Within HSE06, a N_O center in BaO12W4 (space group Im-3m) (1 in 24) is found to have an average DOS within approximately ±0.4 eV of the Fermi level of 0.121 states/eV per atom.

Within LDA, a neutral V_In center in AlBInSb3 (space group Imm2) (30-atom cell) is found to have an average DOS within approximately ±0.4 eV of the Fermi level of 0.200 states/eV per atom.